DFT results

According to r2SCAN+rVV10+SOC, La substituting for Hf in Co2HfSi2 in I4/mmm (1 in 5) has an energy of substitution of 0.98 eV.